* Pd2CuSn [Pmmm]: DFT-PBEsol ΔH_f -0.37 eV atom⁻¹